Simulation summary

crystal & space group & functional & ΔEg (smallest vertical gap minus band gap, HSE06 with SOC) [eV] & HSE06 energy gap without minus with spin-orbit interaction [eV] \\
\hline
sodium bismuth selenide NaBiSe₂ & R3̄m, No. 166 & HSE06 with spin-orbit coupling & 0.07 & 0.63 \\
magnesium polonide & P4₂/mnm, No. 136 & HSE06 with spin-orbit coupling & 0.00 & 0.77 \\
TlGaTe2 & I4/mcm & HSE06 with spin-orbit coupling & 0.00 & 0.20 \\
cesium nickel antimonide Cs₂NiSb₂ & Cmcm, No. 63 & HSE06 with spin-orbit coupling & 0.12 & 0.04 \\
calcium bismuth telluride CaBi₂Te₄ & R3̄m, No. 166 & HSE06 with spin-orbit coupling & 0.00 & 1.11 \\
magnesium cadmium sulfide MgCdS₂ & F4̄3m, No. 216 & HSE06 with spin-orbit coupling & 0.00 & 0.03 \\
Sc₂CI₂ & R3̄m, No. 166 & HSE06 with spin-orbit coupling & 1.50 & 0.36 \\
Cs3Au3As2 & R-3m & HSE06 with spin-orbit coupling & 0.07 & 0.10 \\
wurtz-stannite Li₂CdSnS₄ & - & HSE06 with spin-orbit coupling & 0.00 & 0.02 \\
zinc indium selenide & I4̄, No. 82 & HSE06 with spin-orbit coupling & 0.00 & 0.14 \\
K2NiF4-type barium orthoplumbate & - & HSE06 with spin-orbit coupling & 0.73 & 0.02 \\
GeSbI₂ & P3̄m1, No. 164 & HSE06 with spin-orbit coupling & 0.15 & 0.06 \\
TlSe-type TlInS2 & I4/mcm & HSE06 with spin-orbit coupling & 0.00 & 0.22 \\
thallium platinum sulfide TlPt₂S₃ & P3̄m1, No. 164 & HSE06 with spin-orbit coupling & 0.16 & 0.08 \\
mercury cadmium sulfide HgCdS₂ & P4̄m2, No. 115 & HSE06 with spin-orbit coupling & 0.00 & 0.01 \\
thallium tantalum sulfide Tl₃TaS₄ & I4̄3m, No. 217 & HSE06 with spin-orbit coupling & 0.26 & 0.55 \\